C22H24N2O6 (P-1)
functional: r²SCAN+rVV10
valence-band separation Ev1 − Ev2: 0.99 eV